hybrid DFT (HSE06) run on wurtzite AlN [P63mc], Ru on Al's site finished: q_max (stable charge states) = 2 e
DD-RSH-CAM run on monoclinic HfO₂ [P2₁/c, monoclinic], iridium at the hafnium position (Ir_Hf) (remark: the carriers may be the host's own; a charge may not be stable; a further charge may be stable) finished: q_max (stable charge states) = 3 e
dielectric-dependent range-separated hybrid r2SCAN run on vanadium occupying one W lattice site in 2H-WSe₂ (free-standing monolayer, εxx = εyy = +4%) finished: upper end of the range of stable charges = 1 e, lowest accessible stable charge state q = -1 e
hybrid DFT (HSE06) run on α-AlF₃ [R3̄c, rhombohedral], interstitial sodium atom (Naᵢ) (remark: a lower state may be missing; a further charge may be stable; this method missed its lab check) finished: q_max (stable charge states) = 1 e, lower end of the stable charge-state range = 0.00 e
r2SCAN with HSE06 band edges run on ZrO2 [P42/nmc], Sr on Zr's site (remark: a further charge may be stable) finished: q_max (stable charge states) = 0.00 e, lower end of the stable charge-state range = -2 e
r2SCAN with HSE06 band edges run on α-Ga₂O₃ [R3̄c, rhombohedral], interstitial magnesium atom (Mgᵢ) (remark: a further charge may be stable; a lower state may be missing) finished: q_max (stable charge states) = 2 e, lower end of the stable charge-state range = 0.00 e
DD-RSH-CAM run on trigonal FOY, phosphorus at the yttrium position (P_Y) (remark: a further charge may be stable) finished: q_max (stable charge states) = 2 e, lower end of the stable charge-state range = 0.00 e
r2SCAN with HSE06 band edges run on zircon-type HfO₄Si, carbon at the silicon position (C_Si) (remark: a further charge may be stable) finished: q_max (stable charge states) = 0.00 e, lower end of the stable charge-state range = -2 e
hybrid DFT (HSE06) run on Ga_Te in free-standing monolayer GaTe finished: upper end of the range of stable charges = 1 e, lowest accessible stable charge state q = -1 e
DD-RSH-CAM run on B-Nb₂O₅, chlorine at the oxygen position (Cl_O), on the 8f site with 2 Nb neighbours at a mean 1.94 Å (remark: a lower state may be missing; a further charge may be stable; this method missed its lab check) finished: q_max (stable charge states) = 1 e, lower end of the stable charge-state range = -1 e
DD-RSH-CAM run on wurtzite InN [P6₃mc, hexagonal], interstitial silicon atom (Siᵢ) (remark: a further charge may be stable; a lower state may be missing; this method missed its lab check) finished: q_max (stable charge states) = 4 e, lower end of the stable charge-state range = 0.00 e
r2SCAN with HSE06 band edges run on sinoite (N₂OSi₂), chromium at the silicon position (Cr_Si) (remark: a charge may not be stable; a further charge may be stable; the carriers may be the host's own; this method missed its lab check) finished: q_max (stable charge states) = 2 e, lower end of the stable charge-state range = -4 e
hybrid DFT (HSE06) run on HfO₄Zr [P1̄, triclinic], interstitial copper atom (Cuᵢ), an ordered alloy (remark: a further charge may be stable; a lower state may be missing; this method missed its lab check) finished: q_max (stable charge states) = 3 e, lower end of the stable charge-state range = -1 e
DD-RSH-CAM run on C [Fd3̄m, cubic], interstitial gold atom (Auᵢ) (remark: a lower state may be missing; a further charge may be stable; the guest may have taken a host atom's site; this method missed its lab check) finished: q_max (stable charge states) = 2 e, lower end of the stable charge-state range = -1 e
r2SCAN with HSE06 band edges run on zinc-blende GeSi [F-43m], Zn on Ge's site (remark: a further charge may be stable) finished: q_max (stable charge states) = 0.00 e, lower end of the stable charge-state range = -2 e
DD-RSH-CAM run on wurtzite CdS [P63mc], C on S's site (remark: a further charge may be stable) finished: q_max (stable charge states) = 3 e